Computed values

With r2SCAN, we obtain for Cu$_{9}$LaZn$_{3}$ in C2/m a permittivity at 633 nm (ε1) of -15 and a permittivity at 633 nm (ε2) of 13.
Calculations on Be$_{2}$ReTa$_{2}$ in P4/mbm with r2SCAN yield a mean Bader charge (Ta) of 0.86 e, a mean Bader charge (Re) of -2.73 e and a mean Bader charge (Be) of 0.94 e.
Calculations on Li$_{3}$O$_{4}$Ta in C2/m with r2SCAN yield a mean Bader basin volume (Li) of 3.0 Å³, a mean Bader basin volume (Ta) of 8.9 Å³ and a mean Bader basin volume (O) of 14.2 Å³.
Calculations on Ag$_{2}$InSe$_{3}$ in Cc with r2SCAN+rVV10 yield a mean Bader charge (Ag) of 0.35 e, a mean Bader charge (In) of 1.12 e and a mean Bader charge (Se) of -0.61 e.
Calculations on BrMnS$_{2}$Sb in C2/m with r2SCAN+rVV10 yield a largest spin moment within a sphere of 4.38 μB.
Calculations on TaNb15 in Cmmm with r2SCAN yield a plasma frequency of 7.55 eV, a rms Fermi velocity of 5.34 ×10⁵ m/s, a resistivity times mean free path of 4.98 ×10⁻¹⁶ Ω m², a lowest plasma frequency of 7.13 eV, a highest plasma frequency of 8.23 eV and a resistivity times mean free path along best axis of 4.19 ×10⁻¹⁶ Ω m².
With r2SCAN+rVV10, we obtain for BiLa$_{4}$NSn in Cmcm an electrons per atom (filled shells, Sn 5p) of 3.1, a band centre from the Fermi level (filled shells, Sn 5p) of -1.66 eV, an electrons per atom (filled shells, Bi 6s) of 1.6, a band centre from the Fermi level (filled shells, Bi 6s) of -11.00 eV, an electrons per atom (filled shells, Bi 6p) of 3.7 and a band centre from the Fermi level (filled shells, Bi 6p) of -2.55 eV.
With r2SCAN, we obtain for Ga$_{2}$La$_{2}$Rh$_{3}$ in Cmcm a states at the Fermi level of 0.47 per eV per atom.